{"formula": "monoclinic ZrO2", "case": "Cl–C defect pair (Cl(O)–C(O)), charge -2, spin 1/2, on the O site with 4 Zr at a mean 2.21 Å and the O site with 3 Zr at a mean 2.09 Å, about C1 symmetry, nucleus: Zr with 6 O at 2.11 to 2.28 Å and 1 Cl at 2.41 Å, with the most spin", "xc": "DFT-HSE06", "remark": "not checked against measurements", "quadrupole coupling eQVzz/h of ⁹¹Zr [MHz]": -24.2, "field-gradient asymmetry η": 0.45}
{"formula": "cubic Y2O3", "sg": "Ia-3, No. 206", "case": "H–Ge defect pair (H(i)–Ge(Y)), charge -1, spin 1/2, on the Y site with 6 O at a mean 2.28 Å, about C1 symmetry, nucleus: H with 1 O at 0.99 Å and 2 Y at 2.65 to 2.75 Å, part of the defect, 2.24 Å from the atom with the most spin", "xc": "r²SCAN on HSE06 geometries", "remark": "this charge is never the stable one", "isotropic ¹H hyperfine coupling a [MHz]": -0.04, "axial ¹H hyperfine coupling b (A∥ = a + 2b) [MHz]": 17.7, "net spin on the atom (in its Voronoi cell) [electrons]": 0.144}
{"formula": "product adduct in the gas-phase ligand-exchange reaction of WOF4 with Al(CH3)2Cl to give WOClF3 and Al(CH3)2F", "case": "2S+1 = 1", "xc": "r²SCAN-D4//ωB97X-D3(BJ) (ωB97X-V for some structures)", "remark": "not checked against measurements", "enthalpy at 298 K relative to the separated reactants [kJ/mol]": -120.5}
{"formula": "SiCl2CH2CHCH2(a) → CH2CHCH2(a) + SiCl2(a) at the CoSi2(110) surface", "xc": "non-spin-polarized r²SCAN+rVV10//rev-vdW-DF2", "remark": "the same calculation in rev-vdW-DF2 missed its lab check; these minima needn't be the lowest", "forward barrier from the local minimum just before the transition state [eV]": 0.876, "reverse barrier from the local minimum just after the transition state [eV]": 0.029}
{"formula": "the aqueous cleavage of the In-As bond of In(OH)2(H2O)-AsH2 (a cluster model of InAs) by HF", "case": "no further explicit waters, etchant at 1 mol/L, a path on which the metal first binds the new group", "xc": "ωB97M-V/C-PCM//B3LYP-D4", "remark": "this method missed its lab check; includes the metal's uptake of water; the metal may hold too few waters", "Gibbs energy of the reactant complex relative to the separated reactants (25 °C) [kJ/mol]": -22.6, "Gibbs energy of the first transition state relative to the separated reactants (2 H transfers, 25 °C) [kJ/mol]": 89.5, "Gibbs energy of the first intermediate relative to the separated reactants (with the bond whole and no new group other than water on the metal, 25 °C) [kJ/mol]": 51.5, "Gibbs energy of the second transition state relative to the separated reactants (In-F forms and H transfer, 25 °C) [kJ/mol]": 73.7, "Gibbs energy of the second intermediate relative to the separated reactants (with the bond whole and a new group other than water on the metal, 25 °C) [kJ/mol]": 23.6, "Gibbs energy of the product complex relative to the separated reactants (25 °C) [kJ/mol]": 35.0}
{"formula": "B4 ZnO", "case": "S–Ag defect pair (S(O)–Ag(Zn)), charge 0, spin 1/2, about C3v symmetry, nucleus: Zn with 3 O at 1.95 to 1.96 Å and 1 S at 2.27 Å, 3.78 Å from the atom with the most spin, mean of 3 alike", "xc": "DFT-HSE06", "remark": "the isotropic part lacks core polarization", "isotropic ⁶⁷Zn hyperfine coupling a [MHz]": -4.08, "axial ⁶⁷Zn hyperfine coupling b (A∥ = a + 2b) [MHz]": -0.66}
{"formula": "V_O–F complex near the SiO2/4H-SiC(11-20) interface", "case": "0.6 Å into the a-SiO2 from interface 1", "xc": "TASK", "remark": "one site in one model; a metastable level in HSE06; the same calculation in HSE06 missed its lab check", "transition level above valence band of 4H-SiC (+1/0) [eV]": 2.66, "transition level above valence band of 4H-SiC (0/-1) [eV]": 1.54}
{"formula": "CH2CH2CH2CHCH ring adsorbed on Ir(100)", "xc": "detailed balance with unit sticking on rev-vdW-DF2", "remark": "this method missed its lab check on binding energies", "log10 of the desorption rate constant in s⁻¹ (200 °C)": -1.9, "log10 of the desorption rate constant in s⁻¹ (300 °C)": 1.5, "log10 of the desorption rate constant in s⁻¹ (400 °C)": 3.9}